Simulation summary

Compound  Case  Method  Remark  Result
amorphous indium gallium zinc oxide with an atomic ratio of In:Ga:Zn = 2:1:3  In atom (bonded to 6 O; 2.63 Å from the defect) at interstitial H (charge -1; as a hydroxyl; nearest metals Zn at 2.6 Å, Zn at 2.6 Å, In at 2.6 Å, In at 2.8 Å and In at 2.8 Å)  HSE06 on r2SCAN geometries  such values missed their lab check, which had only other elements; a learned potential made the glass; it may ionize in a larger cell; metals trap two of the electrons, and in HSE06 such forms are almost never as stable as charge +1; includes a lasting rearrangement of the glass  ¹¹⁵In C_Q 153 MHz
amorphous indium gallium zinc oxide with an atomic ratio of In:Ga:Zn = 10:1:1  In atom (bonded to 5 O; 3.00 Å from the defect) at an O vacancy holding two H (charge +2; as one H on metal and a hydroxyl; the missing O was bonded to 3 In and 1 Ga; nearest metals Ga at 1.8 Å, In at 2.2 Å, In at 2.5 Å, In at 2.8 Å and In at 3.6 Å)  LAK on r2SCAN geometries  such values missed their lab check, which had only other elements; a learned potential made the glass; includes a lasting rearrangement of the glass  ¹¹⁵In C_Q -239 MHz
amorphous indium gallium zinc oxide with an atomic ratio of In:Ga:Zn = 3:2:1  In atom (bonded to 6 O at 2.04 to 2.54 Å), defect-free, quenched sample 3  HSE06 on r2SCAN geometries  such values missed their lab check, which had only other elements; a learned potential made the glass  ¹¹⁵In C_Q -185 MHz
amorphous ternary oxide containing indium and gallium in a mole ratio of 2 to 1  In atom (bonded to 6 O; 3.95 Å from the defect) at an O vacancy with one H 2.6 Å away (charge -1; as H on metal; the missing O was bonded to 2 In and 1 Ga; the metals nearest to the vacant site are In at 1.4 Å, In at 1.9 Å, Ga at 2.2 Å, In at 3.4 Å and In at 3.4 Å)  HSE06 on r2SCAN geometries  such values missed their lab check, which had only other elements; a learned potential made the glass; metals trap two of the electrons, and in HSE06 such forms are almost never as stable as charge +1; the sign means little, as η is near 1  ¹¹⁵In C_Q 194 MHz
amorphous In-Zn oxide (In:Zn = 2:1)  In atom (bonded to 5 O; to 6 O without the defect; 2.71 Å from the defect) at an O vacancy with one H 2.8 Å away (charge -1; as H on metal; the missing O was bonded to 3 In; the metals nearest to the vacant site are In at 1.4 Å, Zn at 2.0 Å, Zn at 2.4 Å, In at 2.5 Å and Zn at 3.2 Å)  HSE06 on r2SCAN geometries  such values missed their lab check, which had only other elements; a learned potential made the glass; the structure isn't a minimum in HSE06; it may ionize in a larger cell; metals trap two of the electrons, and in HSE06 such forms are almost never as stable as charge +1; the sign means little, as η is near 1  ¹¹⁵In C_Q -244 MHz
In2O3 with an amorphous structure  In atom (bonded to 6 O; 3.21 Å from the defect) at an O vacancy holding two H (charge 0; as two H on metals; the missing O was bonded to 3 In; nearest metals In at 2.2 Å, In at 2.3 Å, In at 2.4 Å, In at 3.2 Å and In at 3.2 Å)  HSE06 on r2SCAN geometries  such values missed their lab check, which had only other elements; a learned potential made the glass  ¹¹⁵In C_Q 123 MHz
amorphous indium gallium zinc oxide with an atomic ratio of In:Ga:Zn = 5:1:3  In atom (bonded to 5 O; 2.56 Å from the defect) at interstitial H (charge +1; as a hydroxyl; nearest metals In at 2.5 Å, In at 2.6 Å, Zn at 2.6 Å, In at 2.7 Å and Zn at 2.7 Å)  r2SCAN meta-GGA  such values missed their lab check, which had only other elements; a learned potential made the glass  ¹¹⁵In C_Q 242 MHz; quadrupolar asymmetry parameter η_Q 0.85
amorphous InGaZnO4 (cooled at 3 K/ps)  In atom (bonded to 5 O at 2.04 to 2.26 Å), defect-free, quenched sample 6  r2SCAN meta-GGA  such values missed their lab check, which had only other elements; a learned potential made the glass  ¹¹⁵In C_Q 102 MHz; quadrupolar asymmetry parameter η_Q 0.84